First-principles data

With PBE0-D3(BJ)/SMD//B3LYP-D4, we obtain for the Si–N bond-breaking reaction of Si(NH2)3-NHSiH3 (a cluster representing silicon nitride) with HF and HCl in water (associative reaction path, 1 M etchant as a preformed complex, 3 added explicit waters) (remark: this method missed its lab check) a complexation free energy at 25 °C (reactant complex minus separated reactants) of -43.4 kJ mol⁻¹, a free energy of the Si–F bond-forming transition state TS1 relative to the isolated reactants at 25 °C of -21.7 kJ mol⁻¹, a ΔG of the first intermediate (adduct) vs. separated reactants at 25 °C of -115.4 kJ mol⁻¹, a Gibbs free energy change ΔG on going from the separated reactants to the second TS (Si–O bond formation) at 25 °C of -54.4 kJ mol⁻¹, a G(INT2, adduct) − G(separated reactants) at 25 °C of -67.0 kJ mol⁻¹ and a free energy at 25 °C of the third activated complex (2 hydrogen transfers) with the separated reactants taken as zero of -69.9 kJ mol⁻¹.

With RPBE//rev-vdW-DF2, we obtain for the surface reaction CH3N_ads → CH2N_ads + H_ads on CoAl(110), Al/Co termination (remark: not checked against measurements) a Δ_rE for separately adsorbed species of -0.30 eV.

Calculations on body-centered cubic elemental tantalum (crystal structure from r2SCAN) with r2SCAN+SOC yield a ρλ at constant λ of 4.35 ×10⁻¹⁶ Ω m².

With CCSD(T)//ωB97X-D3(BJ), we obtain for the MoOClBr + O channel of gas-phase MoO2ClBr dissociation (remark: not checked against measurements; some of this molecule's thresholds have a large triples correction) a bond dissociation energy D_0 of 6.16 eV.